Simulation summary

Formula & Space group & Case & Functional & Remark & Result \\
\hline
extra W atom in OSG (SiCOH) with a methyl group on every Si & - & total cell charge 0, mean over cells of the lowest-energy site & r2SCAN meta-GGA & this method missed its lab check; the glass is a bond-switching model & distance from W to its nearest atom 1.66 Å \\
Pd$_2$Si (palladium silicide) & #189 & He diffusing interstitially, at the energy maximum along the (001) in-plane migration path, He 3-fold coordinated by Pd & r2SCAN meta-GGA & rough, from a coarse k-mesh & relaxation volume 11.9 Å³ \\
HfZrO$_4$ (HZO) & #7 & Mg dopant on a Hf site paired with a W dopant on a Hf site, polar orthorhombic phase, Hf and Zr in alternate (001) planes, charge +1, spin 1/2, about C1 symmetry, nucleus: Zr with 7 O at 2.02 to 2.28 Å, 2.28 Å from the atom with the most spin & PBEsol on HSE06 geometries & the isotropic part is numerically unsure by about 3 MHz; the isotropic part lacks core polarization & isotropic ⁹¹Zr hyperfine coupling a 8.68 MHz \\
Ti$_2$AlC & #194 & N bound to the Al vacancy, N coordinated by 2 Al and 2 Ti, vacancy formation energy included, N from NH$_3$ releasing H$_2$, removed Al referenced to elemental Al & r2SCAN+rVV10 on rescaled r2SCAN geometries & not checked against measurements & solution energy (without zero-point energy) 2.44 eV; solution energy (with zero-point energy from r2SCAN) 1.99 eV \\
amorphous InGaZnO$_4$ generated with a cooling rate of 3 K/ps & - & In atom (neighbours O at 2.04, 2.08, 2.10 and 2.12 Å; nearest metal Zn at 3.16 Å; 3.95 Å from the defect) at an O vacancy (charge +2; the missing O was bonded to 3 Ga; nearest metals Ga at 1.6 Å, Ga at 2.1 Å, Ga at 2.7 Å, Ga at 2.7 Å and In at 3.2 Å) & r2SCAN ΔSCF & not checked against measurements; a learned potential made the glass; includes a lasting rearrangement of the glass; without the cell's charged background, about 0.2 eV higher per unit of positive charge & core-level In 3d binding-energy shift (relative to its element's mean in the defect-free film) 0.30 eV \\
corundum (alumina) & - & Ir dopant on an Al site, charge +3, spin 3/2, about C3 symmetry, nucleus: O with 4 Al at 1.83 to 2.03 Å, 3.48 Å from the atom with the most spin, mean of 3 alike & HSE06 hybrid DFT & - & principal ¹⁷O hyperfine value (smallest in size) -0.05 MHz; principal ¹⁷O hyperfine value (middle in size) -0.25 MHz; principal ¹⁷O hyperfine value (largest in size) -3.24 MHz; core-polarization part of the isotropic ¹⁷O hyperfine coupling 0.82 MHz \\
interstitial H in amorphous SnO2 & - & - & HISS & a learned potential made the glass; not checked against measurements & standard deviation over sites of the transition level (+1/-1, counting only the hydride at -1) 0.29 eV \\
W (tungsten) & #223 & I–vacancy complex, energetically preferred W site, 14 W in the coordination shell of I & r2SCAN meta-GGA & not checked against measurements; the small cell strains the interstitial, raising its energy & binding energy of interstitial I to the vacancy (positive if they attract, without zero-point energy) 10.70 eV; binding energy of interstitial I to the vacancy (positive if they attract, with zero-point energy) 10.72 eV \\
Al(CH$_3$)$_2$Cl on Al/Ni-terminated NiAl(110) with 1.2 iPr-amd nm⁻² preadsorbed & - & 1.64 nm² cell, iPr-amd: N,N'-diisopropylacetamidinate & rev-vdW-DF2 & this method missed its lab check on clean surfaces & adsorption energy (negative if bound) -0.91 eV \\
zinc-blende gallium phosphide & #216 & N dopant on a P site paired with a Ga vacancy, charge -2, spin 1/2, about C1 symmetry, nucleus: P with 3 Ga at 2.34 to 2.37 Å, with the most spin & DD-PBE0 on HSE06 geometries & - & net spin on the atom (in its Voronoi cell) 0.364 electrons \\
CH$_2$CHCH$_2$* on Ir(100) & - & slab area 1.19 × 10⁻¹⁴ cm² per cell & RPBE//rev-vdW-DF2 & - & mean formation energy per adsorbate (0.8 per nm², against CH4(g) and H2(g)) 2.48 eV; mean formation energy per adsorbate (1.7 per nm², against CH4(g) and H2(g)) 2.51 eV; mean formation energy per adsorbate (2.5 per nm², against CH4(g) and H2(g)) 2.53 eV; mean formation energy per adsorbate (3.4 per nm², against CH4(g) and H2(g)) 2.57 eV; mean formation energy per adsorbate (4.2 per nm², against CH4(g) and H2(g)) 2.93 eV; mean formation energy per adsorbate (5.0 per nm², against CH4(g) and H2(g)) 3.28 eV \\
wurtzite aluminum nitride & #186 & Si dopant on an Al site paired with an Al vacancy, charge +1, spin 3/2, about C1 symmetry, nucleus: Al with 4 N at 1.86 to 1.92 Å, 4.6 Å from the atom with the most spin & r2SCAN on HSE06 geometries & the ground state is unsure & quadrupole coupling eQVzz/h of ²⁷Al -4.67 MHz; net spin on the atom (in its Voronoi cell) -0.004 electrons \\
a-In–Ga–Zn–O with cation ratio In:Ga:Zn = 3:1:2 & - & In atom (bonded to 6 O; 3.63 Å from the defect) at an O vacancy holding two H (charge 0; as two H on metals; the missing O was bonded to 1 In and 2 Zn; nearest metals Zn at 2.0 Å, In at 2.0 Å, Zn at 2.3 Å, In at 3.2 Å and Ga at 3.5 Å) & r2SCAN meta-GGA & not checked against measurements; a learned potential made the glass; with the core hole its sign may differ & initial-state In 1s binding-energy shift (relative to its element's mean in the defect-free film) -0.21 eV; initial-state In 1s binding-energy shift (relative to the same atom without the defect) 0.03 eV \\
HfSiO4 & I41/amd & F on O's site next to Ti on Hf's site, in its lowest form at each charge & HSE06 hybrid DFT & the supercell may bias an open shell's anisotropy; not checked against measurements & transition level above the valence band top at a hydrostatic volume change of -1.5% (0/-1) 5.960 eV; transition level above the valence band top at a hydrostatic volume change of +1.5% (0/-1) 5.666 eV; transition level above the valence band top at -2% biaxial strain in the (001) plane (0/-1) 6.120 eV; transition level above the valence band top at +2% biaxial strain in the (001) plane (0/-1) 5.510 eV; transition level above the valence band top at -1% strain under uniaxial stress along [100] in the most favourable orientation (0/-1) 5.892 eV; transition level above the valence band top at +1% strain under uniaxial stress along [100] in the most favourable orientation (0/-1) 5.746 eV \\
non-crystalline In-Zn oxide of metal composition In:Zn = 5:1 & - & O atom (bonded to 2 In and 1 Zn; 3.70 Å from the defect) at interstitial H (charge -1; as a hydroxyl; nearest metals Zn at 2.5 Å, In at 2.6 Å, In at 2.9 Å, In at 2.9 Å and In at 3.0 Å) & r2SCAN meta-GGA & such values missed their lab check; a learned potential made the glass; it may ionize in a larger cell; metals trap two of the electrons, and in HSE06 such forms are almost never as stable as charge +1 & quadrupole coupling C_Q of ¹⁷O -4.25 MHz; field-gradient asymmetry η 0.86 \\
initially bare TiN(100), then modified (N replaced by O: 11.2 per nm²) & - & recoil ejection of TiO from the surface, kick along the outward normal to the group TiO as a whole with ligands that it shared with its neighbours, which has 4 Ti-O and 3 O-Ti bonds to the surface and whose Ti lies 0.88 Å below the highest atom, 0.71 nm² cell at 0 K, one trajectory after a recoil of 7.328 eV, the departing fragment being the kicked atoms with any ligands that hung on them, less any that have broken away & r2SCAN molecular dynamics & - & rise of the departing fragment (at 12.82 fs) 0.58 Å; rise of the departing fragment (at 25.28 fs) 1.06 Å; rise of the departing fragment (at 41.71 fs) 1.56 Å; rise of the departing fragment (at 63.97 fs) 2.04 Å; rise of the departing fragment (at 111.15 fs) 2.52 Å; rise of the departing fragment (at 167.29 fs) 3.01 Å \\